DFT results

Compound	Symmetry	Case	Functional	Remark	Result
shorted parallel-plate capacitor made of (0001)-oriented WZ AlN and (111)-oriented, vanadium-terminated VN electrodes	-	8 cation planes thick, rock-salt VN strained to fit the film, abrupt single-domain model	spin-polarized r2SCAN+rVV10 on geometries relaxed without spin	the same calculation in r2SCAN+rVV10 missed its lab check; the electrode is strained by up to 5.6%; an electrode reconstructed; includes any change in the interface's bonding	n-type Schottky barrier for P away from the electrode relative to P toward it -1.48 eV
the aqueous cleavage of the In-O bond of In(OH)2(H2O)-OIn(OH)2(H2O) (a cluster model of In2O3) by acetic acid	-	3 further explicit waters, etchant at 1 mol/L, an alternative to the lowest path found, a path on which the metal first binds the new group	ωB97M-V/C-PCM//B3LYP-D4	this method missed its lab check; the metal has fewer neighbors than in many solids, so may react far more easily than its film; the metal may hold too few waters; ωB97M-V's barriers on metals are below measured ones; forms with a further bridge, which can be much lower, were left out	effective activation Gibbs energy at 25 °C (maximum rise above the lowest preceding minimum, reactants included) 43.7 kJ/mol
a-TiO2 slab with 4.1 surface OH per nm²	-	HfCl4 adsorbed on a full inhibitor layer of pyridine (bound by pyridine + H* → C5H6N*; 1.4 per nm²), less one molecule per cell,, 1.46 nm² cell	transition-state theory on r2SCAN+rVV10	not checked against measurements; one patch of a glass that a learned potential made; with estimated vibrations	Arrhenius activation energy of molecular desorption at 250 °C 2.40 eV; log10 of the desorption prefactor of the molecularly adsorbed species in s⁻¹ at 250 °C 18.1; log10 of the first-order rate constant for molecular desorption in s⁻¹ at 150 °C -10.5; log10 of the first-order rate constant for molecular desorption in s⁻¹ at 250 °C -5.0; log10 of the first-order rate constant for molecular desorption in s⁻¹ at 350 °C -1.3
tetragonal Ca5Cu2Cd	No. 140	r2SCAN structure	r2SCAN + Boltzmann transport with a constant relaxation time	this method missed its lab check on Hall coefficients for a constant mean free path; a component's sign depends on the scattering that is assumed	295 K ordinary Hall coeff. (low field, B along a, − for electrons, + for holes) -4.61 ×10⁻¹⁰ m³/C; low-field ordinary Hall coeff. (295 K, B ∥ c, n-type negative) -2.66 ×10⁻¹⁰ m³/C; direction-averaged ordinary low-field Hall coefficient RH at 295 K (negative for electrons) -3.96 ×10⁻¹⁰ m³/C